r2SCAN+rVV10 predicts that the etch step (*Ge)2GeCl2 + HCl(g) → (*Ge)GeCl3 + *GeH (HCl breaking the Ge-Ge back bond; once the site has reacted with 1 HCl) on Ge(111) with a monolayer of H (one on each outermost Ge atom) (in-plane cell area of 1.25 nm²) (remark: its k-points omit Γ, so the gap may be too wide) has an E_HOMO (slab, before reaction, vs. vacuum) of -5.22 eV and an energy of the lowest unoccupied state of the initial slab, referenced to vacuum of -3.70 eV.
DFT-HSE06 predicts that Mg on Si's site next to P on Si's site in α-quartz SiO2 (P3221) (net spin 1 μB at charge +2 and 0 μB at charge +1) (remark: it has rearranged away from the named sites) has a charge-state transition level (+2/+1) referenced to the VBM of 0.63 eV and a charge-state transition level (+2/+1) under the CBM of 7.19 eV.
DFT (LDA) predicts that polar orthorhombic (Pca21) ZrO2 with La on 6.25% of the cation sites and H on 3.12% of the anion sites (stress-free, one quasi-random Zr30La2O62H2 cell, uniform polarization reversal with the polar and spacer layers swapping roles) (remark: the same calculation in r2SCAN+rVV10 missed its lab check; real films switch at far lower fields) has a forward-switching intrinsic E_c, from the steepest gradient of the energy–polarization path of 9.1 MV/cm and an intrinsic coercive field for backward switching, from the steepest slope of the energy path of 7.0 MV/cm.
rev-vdW-DF2 predicts that monolayer ZrSSe on monolayer ZrSe2, S-Zr-Se from the bottom, in AbC AbC stacking (stacking listed bottom to top, anions in uppercase, layers strained to a common in-plane lattice constant) (remark: not checked against measurements) has a VB edge position relative to E_vac on the upper side of -5.715 eV and an E_CBM − E_vac (top side) of -5.432 eV.
optB88-vdW//rev-vdW-DF2 predicts that CH3 adsorbed on the mixed aluminum/rhodium-terminated (110) face of RhAl already covered with 5.9 chlorine atoms per square nanometer (A = 1.01 nm²) (remark: the same calculation in rev-vdW-DF2 missed its lab check on clean surfaces) has an E_ads (negative if bound) of -1.53 eV and a change in adsorption energy relative to the clean surface (positive = weaker binding) of 0.30 eV.
DFT-r2SCAN predicts that a near-interface O vacancy in a-Al2O3/β-Ga2O3(-201) (site in the amorphous Al2O3 film, 5.0 Å off interface 1, CN = 3 (Al)) (remark: one site in one model; a lower structure may be missing; the same calculation in HSE06 missed its lab check) has an effective correlation energy U for defect charge q = +1 of -0.80 eV.
HSE06 on r2SCAN geometries predicts that a Zn atom (bonded to 4 O; to 5 O without the defect; 2.35 Å from the defect) at interstitial H (charge +1; as a hydroxyl; nearest metals Zn at 2.3 Å, In at 2.5 Å, In at 2.6 Å, In at 2.8 Å and In at 2.9 Å) in amorphous In-Zn oxide (In:Zn = 1:2) (remark: such values missed their lab check; a learned potential made the glass) has a nuclear quadrupole coupling constant C_Q of ⁶⁷Zn of 19.1 MHz.
PBEsol on HSE06 geometries predicts that the Nb_Hf–C_O pair in monoclinic HfO2 (charge +2, spin 1/2, on the O site with 3 Hf at a mean 2.08 Å, about C1 symmetry, nucleus: O with 1 C at 1.40 Å, 1 Nb at 2.19 Å and 2 Hf at 2.23 to 2.24 Å, 1.4 Å from the atom with the most spin) has a ¹⁷O isotropic hyperfine coupling constant of -4.92 MHz, an anisotropic part b of the ¹⁷O hyperfine interaction (A∥ = a_iso + 2b) of -12.6 MHz, a C_Q(¹⁷O) of -6.12 MHz and a ∫(ρ↑ − ρ↓) dV over the atom's Voronoi cell of 0.080 electrons.
RPBE//rev-vdW-DF2 predicts that the reaction of 4 TiF4(g) with 6 SiH2I2(g) to give TiSi2(s), 3 TiI4(g), 4 SiF4(g) and 6 H2(g) (remark: this method missed its lab check, putting depositions too far uphill) has a ZPE-uncorrected reaction energy (electronic energies only) of -3.09 eV, a ΔG_rxn (200 °C, each gas at 1 bar) of -3.73 eV, a ΔG_rxn (300 °C, each gas at 1 bar) of -3.85 eV and a ΔG_rxn (400 °C, each gas at 1 bar) of -3.98 eV.
r2SCAN ΔSCF on r2SCAN+rVV10 geometries predicts that a C atom (bonded to 3 H and C; one of 4 alike) of intact adsorbed Hf(NEtMe)4 on bare, unpassivated NiSi(010) (space group No. 62, Pnma setting, b shortest) (surface concentration Γ = 0.44 nm⁻²) (remark: not checked against measurements; the thin slab distorts; the surface is metastable, as it has a lower form; a charge-transfer final state, so the main line may lie higher) has a core-level C 1s binding-energy shift (relative to C bonded to 3 H and C in gaseous Hf(NEtMe)4, after adding the adsorbate-free surface's work function) of 0.68 eV and a final-state (screening) part of the C 1s shift (relative to C bonded to 3 H and C in gaseous Hf(NEtMe)4, after adding the adsorbate-free surface's work function) of -1.05 eV.
RPBE//rev-vdW-DF2 gives AlF2* → AlF* + F* on Al/Ru-terminated RuAl(110) (remark: this method puts whole depositions too far uphill) a ΔE_rxn (species adsorbed separately) of 0.48 eV.
PBEsol ΔSCF on r2SCAN+rVV10 geometries gives a P atom (bonded to 3 H, and to Zn of the surface) of intact adsorbed PH3 on hydroxylated wurtzite ZnO(0001) (5.6 bridging OH/nm²) (surface concentration Γ = 0.92 nm⁻²) (remark: its lab check passed, but had no case like this; the slab has an unscreened polarization field; the slab's own field lowers the top's lines by roughly 0.2 eV against the substrate's; a bond of the surface opens) a P 2p3/2 BE (vs. E_vac of the adsorbate-free surface, one-point calibration to experiment) of 135.07 eV.
ωB97M-V without VV10//ωB97X-D3(BJ) gives gaseous W(CO)5(py) (name: pentacarbonyl(pyridine)tungsten) (remark: not checked against measurements) a mean static electronic polarizability volume α′ of 29.3 Å³.
PBEsol ΔSCF on r2SCAN+rVV10 geometries predicts that a C atom (in C6H18HfN3; bonded to 3 H and N; one of 6 alike) of the adsorbed product of the step O-H* + Hf(NMe2)4 → O-Hf(NMe2)3* + HNMe2 on hydroxylated hexagonal La2O3(0001) with a surface OH concentration of 10.0 × 10¹⁴ cm⁻² (surface concentration Γ = 0.83 nm⁻²) (remark: not checked against measurements; one of several forms of this termination; the surface is metastable, as it has a lower form; the product may have lower forms; a little less sure, as it converged slowly) has a core-level shift of C 1s, referenced to C bonded to 3 H and N in isolated Hf(NMe2)4, mean of 8 such atoms of -2.03 eV.
rev-vdW-DF2 predicts that Ir(acac)3* + O* → Ir(acac)2* + CH3C(O)2CHC(CH3)O* on Ir(100) (acac: acetylacetonate) (remark: this method missed its lab check; the saddle is only one stage's, and another may be higher; DFT didn't follow the whole path) has an activation energy E_a (reference: reactants adsorbed separately) of 1.53 eV.
PW6B95-D3(BJ)//ωB97X-D3(BJ) gives the gas-phase reaction Hf(N(CH3)2)3Cp + Si(NH2)4 → Hf(N(CH3)2)2(NH2)Cp + Si(NH2)3(N(CH3)2) (second reactant: a molecular model of an amino group; surface modeled: silicon nitride) (remark: not checked against measurements; DFT didn't confirm the whole path) an enthalpy of the singlet transition state for step 1 of 2 relative to the separated reactants at 298 K of -14.8 kJ mol⁻¹.